| crystal | space group | method | result |
|---|---|---|---|
| Zn$_8$Si$_{18}$O$_{41}$(BO$_3$)$_2$ | C2 | HSE06 | calculated band gap 5.80 eV |
| AgBi$_4$Rh$_7$SnSe$_{11}$ | R3 | r²SCAN+rVV10 | E$_f$ -0.48 eV/atom |